Calculated properties

When a (001)-oriented anatase-type zirconia surface (5.4 Å thick layer) is calculated with LDA, the EA is 2.88 eV. In experiments on ZrO2 (phase not stated), the electron affinity is 2.07 eV.
When a sheet of Zr4N4Cl3I is calculated with r²SCAN (remark: doubtful), the EA is 4.62 eV.
We ran revPBE+D3(BJ) on a (11-20)-oriented GaInP2 surface in P3m1, #156 (8.0 Å thick layer) and found that its EA is 3.60 eV.
When a two-dimensional structure of Hf3Se5S is calculated with HSE, the EA is 4.77 eV.
We ran GGA-PBE on a (11-20)-oriented Tl2CO surface in P3m1, #156 (7.7 Å thick layer) and found that its EA is 4.99 eV.
We ran GGA-PBEsol on the (0001) surface of alpha-quartz SiO2 in P3221 (5.4 Å film) and found that its EA is 4.74 eV. When SiO2 (amorphous) is measured, the electron affinity is 0.9 eV (300 K, approximate).
We ran TPSS on a (11-20)-oriented ZnMgO2 surface in P3m1, #156 (9.9 Å thick layer) and found that its EA is 3.59 eV.
When a (11-20)-oriented Al3Ga2Sb5 surface in R3m, #160 (4.4 Å thick layer) is calculated with GGA-PBE, the EA is 3.75 eV.
When a (001)-oriented bismuth disulfide surface in C2/m, #12 (13.2 Å thick layer) is calculated with LDA, the EA is 4.00 eV.
When a (001)-oriented rock-salt silver chloride surface in Fm-3m, #225 (14.0 Å thick layer) is calculated with HSE06@PBE, the EA is 4.20 eV. Measurements on AgCl (Fm-3m) find an electron affinity of 3 eV.
When a (100)-oriented α-cadmium sulfate surface (9.8 Å thick layer) is calculated with GGA-PBEsol, the EA is 4.71 eV.
When the (010) surface of AlInGa4P4As2 in Cm (5.9 Å film) is calculated with HSE06@PBE, the EA is 4.89 eV.